{"compound": "SeS (selenium monosulfide)", "space_group": "P1, no. 1", "method": "r2SCAN+D3(BJ)", "remark": "doubtful: it relaxed to a cell whose proportions differ from the given one's by over 8%", "volume [Å³ per atom]": 26.0}
{"compound": "GaAl₅Sb₆", "space_group": "P4̄m2, no. 115", "method": "DFT-r2SCAN", "volume [Å³ per atom]": 29.4}
{"compound": "Mg₂CdZnO₄", "space_group": "P4̄m2, no. 115", "system": "+2% biaxial strain in the (001) plane", "method": "SCAN", "energy relative to the unstrained cell [meV/atom]": 3.095, "mean in-plane stress, positive in tension [GPa]": 1.745}
{"compound": "Li₂AgAuZrS₄", "space_group": "I222, no. 23", "method": "TM", "hole mass (harmonic mean over directions) [m_e]": 0.796}
{"compound": "cubic zinc telluride", "system": "+4.5% shear strain between [001] and [110]", "method": "HSEsol", "theoretical smallest direct gap [eV]": 1.929, "experiment": "unstrained ZnTe (cubic, F-43m): band gap = 2.26 eV (300 K)"}
{"compound": "MgMn₃SeSTe₂", "space_group": "Pm, no. 6", "method": "DFT-r2SCAN", "remark": "not the ground state", "lowest optical phonon at the zone centre (negative if imaginary) [cm⁻¹]": 37.61}
{"compound": "Ti₂RuZn", "space_group": "P4/mmm, no. 123", "method": "DFT-PBEsol", "volume [Å³ per atom]": 14.5}
{"compound": "Ni₂Co₃Pd", "space_group": "P6̄m2, no. 187", "system": "-1.5% biaxial strain in the (11-20) plane, other dimensions held", "method": "PET-OMat-S (machine-learned potential)", "lowest optical phonon at the zone centre (negative if imaginary) [cm⁻¹]": 73.71}
{"compound": "ZrMoC", "space_group": "P31m, no. 157", "system": "on the lattice of TiMoC", "method": "DFT-r2SCAN", "mean distance to the nearest neighbour [Å]": 2.090, "mean distance from the Zr site to its 3 nearest neighbours [Å]": 2.189}
{"compound": "FeB-type manganese monoboride", "space_group": "Pnma, no. 62", "system": "+2% biaxial strain in the (100) plane, other dimensions held", "method": "PET-OMat-S (machine-learned potential)", "lowest optical phonon at the zone centre (negative if imaginary) [cm⁻¹]": 215.1}
{"compound": "WMoS₃Se", "space_group": "P3m1, no. 156", "system": "at 2 GPa", "method": "r2SCAN+D3(BJ)", "lattice constant a [Å]": 3.184, "lattice constant c [Å]": 12.20, "density [g/cm³]": 7.052, "mean distance to the nearest neighbour [Å]": 2.419, "shortest distance from W to its first shell of neighbours [Å]": 2.398, "longest distance from W to its first shell of neighbours [Å]": 2.513}
{"compound": "CrNb₂CN₂", "space_group": "Immm, no. 71", "system": "+3% biaxial strain in the (010) plane, other dimensions held", "method": "DFT-r2SCAN", "density of states within about 0.4 eV of the Fermi level [states/eV per atom]": 0.427, "highest zone-centre vibration of the computed cell [cm⁻¹]": 675.4, "largest spin moment on one atom [μB]": 2.577, "energy relative to the unstrained cell [meV/atom]": 32.94, "mean in-plane stress, positive in tension [GPa]": 15.16}
{"compound": "LaPd₂Si", "space_group": "R3̄m, no. 166", "method": "DFT-PBEsol", "remark": "without LO-TO splitting", "highest zone-center phonon frequency [cm⁻¹]": 308}
{"compound": "Hf₃TiC₄", "space_group": "Pmmm, no. 47", "method": "DFT-HSE06", "density of states within about 0.2 eV of the Fermi level [states/eV per atom]": 0.091}
{"compound": "CaZrGeO₅", "space_group": "C2/c, no. 15", "method": "DFT-HSE06", "theoretical band gap [eV]": 5.67}
{"compound": "CaSnAs₂O₈", "space_group": "C2/m, no. 12", "method": "DFT-r2SCAN", "lowest optical phonon at the zone centre (negative if imaginary) [cm⁻¹]": 32.22}